DFT results

Task: estimate the harmonic transition-state theory on RPBE//rev-vdW-DF2 result for the reaction MoOF3* → MoOF2* + F* on Mo(110) precovered with 10.7 O per nm² (1.12 nm² cell) (remark: the layer rearranges into a higher form than its reference, and a lower one may exist; the layer has a lower arrangement that the search missed).
Answer: log10(k_f/s⁻¹) at 200 °C 2.6, log10(k_f/s⁻¹) at 300 °C 4.4 and log10(k_f/s⁻¹) at 400 °C 5.7

Q: What does harmonic transition-state theory on rev-vdW-DF2 give for HI* + Cl* → HCl* + I* on Ru(0001) predosed to 7.9 Cl per nm² (1.02 nm² of surface per periodic cell) (remark: this method missed its lab check on clean surfaces' barriers; an adsorbed state may be short-lived; the barrier may be too high, as the path starts above the reactants' lowest state)?
A: The log10 of the forward rate constant in s⁻¹ at 200 °C, per site at unit coverages is 3.2, the log10 of the forward rate constant in s⁻¹ at 300 °C, per site at unit coverages is 4.6 and the log10 of the forward rate constant in s⁻¹ at 400 °C, per site at unit coverages is 5.6.